DFT results

- a-SiO2 with OH:Si = 1:6 (Si36O75H6 cell), reaction Si-OH + H2S → Si-SH + H2O of one molecule with one Si-OH bond, at one 1.62 Å bond picked for a low product, with the attacked Si bonded to 4 O, and the leaving O to 1 H and 1 Si at an angle of 118° to the bond, in the product: r²SCAN+rVV10 (remark: the glass is a bond-switching model) distance from the attacked Si to the molecule's S 2.12 Å